- silver iodide-IV, isolated sheet, 1-layer: PBE+D3 ionisation energy 5.61 eV
- InAl2As3 (space group P3m1), (11-20) surface, 8.2 Å film: HSE06@PBE ionisation energy 5.61 eV
- monoclinic indium gallium aluminum nitride (In2GaAlN4) (space group Cm, #8), (010)-oriented surface, 8.4 Å film: BLYP ionisation energy 5.09 eV
- (001) wolframite-type magnesium tungstate surface, 9.9 Å slab: DFT-r2SCAN ionisation energy 7.51 eV